{"compound": "Na2Zn2Si2O7", "space_group": "Ama2", "method": "r2SCAN+rVV10", "density [g/cm³]": 3.64, "energy above competing phases [meV/atom]": -8, "cohesive energy [eV/atom]": 5.15}
{"compound": "DyCd2", "space_group": "No. 191", "method": "r2SCAN meta-GGA", "density [g/cm³]": 8.93, "energy above competing phases [meV/atom]": -30, "states at Fermi level [per eV per atom]": 0.65}
{"compound": "MgScAlO4", "space_group": "No. 10", "method": "r2SCAN+rVV10", "density [g/cm³]": 3.57, "energy above competing phases [meV/atom]": 39, "cohesive energy [eV/atom]": 6.47}
{"compound": "elemental silver", "space_group": "No. 225", "system": "no spin", "method": "r2SCAN+rVV10", "density [g/cm³]": 10.58, "cohesive energy [eV/atom]": 3.17, "states at Fermi level [per eV per atom]": 0.255, "expt.": "Ag (Fm-3m): density = 10.5 g/cm³ (bulk), cohesive energy = 68.4 kcal/mol (298 K)"}
{"compound": "CaZnO2", "space_group": "No. 62", "method": "r2SCAN meta-GGA", "density [g/cm³]": 4.80, "energy above competing phases [meV/atom]": 34, "cohesive energy [eV/atom]": 4.69}
{"compound": "zirconium monoboride", "space_group": "No. 166", "method": "DFT (PBEsol)", "density [g/cm³]": 6.24, "energy above competing phases [meV/atom]": 37, "states at Fermi level [per eV per atom]": 0.33, "expt.": "ZrB (NaCl type, Fm-3m): density = 6.5 g/cm³"}
{"compound": "ZnGaAlO4", "space_group": "No. 74", "method": "r2SCAN meta-GGA", "density [g/cm³]": 5.42, "energy above competing phases [meV/atom]": 8, "cohesive energy [eV/atom]": 5.18}
{"compound": "Ag8Al7MoO16", "space_group": "No. 164", "method": "r2SCAN meta-GGA", "density [g/cm³]": 6.40, "energy above competing phases [meV/atom]": 113, "cohesive energy [eV/atom]": 5.13}
{"compound": "LiSrN", "space_group": "No. 131", "method": "r2SCAN+rVV10", "density [g/cm³]": 3.37, "energy above competing phases [meV/atom]": -16, "cohesive energy [eV/atom]": 3.43}
{"compound": "Ti6ZnSb", "space_group": "No. 187", "system": "no spin", "method": "r2SCAN meta-GGA", "density [g/cm³]": 5.82, "cohesive energy [eV/atom]": 4.27, "states at Fermi level [per eV per atom]": 0.758}
{"compound": "BaAu2S2", "space_group": "I41/amd", "method": "r2SCAN meta-GGA", "density [g/cm³]": 7.30, "energy above competing phases [meV/atom]": -59, "cohesive energy [eV/atom]": 4.06}
{"compound": "Ag2Al2Se3S", "space_group": "No. 5", "method": "r2SCAN+rVV10", "density [g/cm³]": 4.82, "energy above competing phases [meV/atom]": 2, "cohesive energy [eV/atom]": 3.88}
{"compound": "tysonite lanthanum trifluoride", "space_group": "No. 165", "method": "r2SCAN meta-GGA", "density [g/cm³]": 5.94, "cohesive energy [eV/atom]": 6.15, "expt.": "density = 5.936 g/cm³, cohesive energy = 6.13 eV per atom (heats of formation)"}
{"compound": "Tl3TaS4", "space_group": "No. 217", "method": "r2SCAN meta-GGA", "density [g/cm³]": 6.59, "energy above competing phases [meV/atom]": -53, "cohesive energy [eV/atom]": 4.07}
{"compound": "Ca7MgZr8(BO3)16", "space_group": "R-3", "system": "no spin", "method": "PBE0", "density [g/cm³]": 3.67}
{"compound": "NaCaTiTaO6", "space_group": "No. 7", "method": "r2SCAN meta-GGA", "density [g/cm³]": 5.64, "energy above competing phases [meV/atom]": 12, "cohesive energy [eV/atom]": 6.45}
{"compound": "Mn3Ni", "space_group": "No. 115", "method": "r2SCAN meta-GGA", "density [g/cm³]": 7.09, "energy above competing phases [meV/atom]": 33, "cohesive energy [eV/atom]": 3.70, "states at Fermi level [per eV per atom]": 0.69}
{"compound": "ZrTiPd", "space_group": "No. 129", "method": "r2SCAN meta-GGA", "density [g/cm³]": 7.56, "energy above competing phases [meV/atom]": 20, "cohesive energy [eV/atom]": 5.28, "states at Fermi level [per eV per atom]": 0.84}
{"compound": "CsNdS2", "space_group": "No. 194", "method": "r2SCAN+rVV10", "density [g/cm³]": 4.60, "energy above competing phases [meV/atom]": -145}
{"compound": "SrCu2GeSe4", "space_group": "No. 152", "method": "r2SCAN meta-GGA", "density [g/cm³]": 5.20, "energy above competing phases [meV/atom]": 20, "cohesive energy [eV/atom]": 3.75, "expt.": "SrCu2GeSe4 (orthorhombic, Ama2): density = 5.279 g/cm³ (single crystal, from X-ray cell)"}
{"compound": "BaAgInSn2", "space_group": "No. 107", "method": "r2SCAN+rVV10", "density [g/cm³]": 7.04, "energy above competing phases [meV/atom]": 6, "cohesive energy [eV/atom]": 3.48, "states at Fermi level [per eV per atom]": 0.36}
{"compound": "Sc2NbAlB8", "space_group": "No. 191", "method": "r2SCAN meta-GGA", "density [g/cm³]": 4.39, "energy above competing phases [meV/atom]": 44, "cohesive energy [eV/atom]": 6.33, "states at Fermi level [per eV per atom]": 0.18}
{"compound": "barium pyroborate", "space_group": "No. 14", "method": "r2SCAN meta-GGA", "density [g/cm³]": 4.38, "energy above competing phases [meV/atom]": 4, "cohesive energy [eV/atom]": 6.38}
{"compound": "CsBiZnTe3", "space_group": "Cmcm", "method": "r2SCAN+rVV10", "density [g/cm³]": 6.02, "energy above competing phases [meV/atom]": 1, "cohesive energy [eV/atom]": 2.77}
{"compound": "tetragonal perovskite TiSnO3", "method": "r2SCAN+U+rVV10", "density [g/cm³]": 5.51, "energy above competing phases [meV/atom]": 98}
{"compound": "BaCr2O4", "space_group": "No. 59", "method": "r2SCAN meta-GGA", "density [g/cm³]": 5.40, "energy above competing phases [meV/atom]": -61, "cohesive energy [eV/atom]": 5.53, "expt.": "BaCr2O4 (orthorhombic): density = 4.9 g/cm³"}
{"compound": "ScCu4Sn", "space_group": "No. 216", "method": "r2SCAN meta-GGA", "density [g/cm³]": 7.95, "energy above competing phases [meV/atom]": 98, "cohesive energy [eV/atom]": 4.02, "states at Fermi level [per eV per atom]": 0.64}
{"compound": "Cu2TiSe3", "space_group": "No. 12", "method": "r2SCAN meta-GGA", "density [g/cm³]": 5.83, "energy above competing phases [meV/atom]": -2, "cohesive energy [eV/atom]": 4.11}
{"compound": "AlAsSe3", "space_group": "No. 4", "method": "r2SCAN+rVV10", "density [g/cm³]": 4.41, "energy above competing phases [meV/atom]": 47, "cohesive energy [eV/atom]": 3.50}
{"compound": "Rb3Au7", "space_group": "No. 65", "method": "r2SCAN meta-GGA", "density [g/cm³]": 9.86, "energy above competing phases [meV/atom]": -23, "cohesive energy [eV/atom]": 2.91, "states at Fermi level [per eV per atom]": 0.21}
{"compound": "TiSi2O6", "space_group": "No. 15", "method": "r2SCAN+rVV10", "density [g/cm³]": 3.21, "energy above competing phases [meV/atom]": 21, "cohesive energy [eV/atom]": 6.64}
{"compound": "Ba4AlSi3", "space_group": "Pmm2", "method": "r2SCAN meta-GGA", "density [g/cm³]": 4.13, "energy above competing phases [meV/atom]": 26, "cohesive energy [eV/atom]": 3.68, "states at Fermi level [per eV per atom]": 0.31}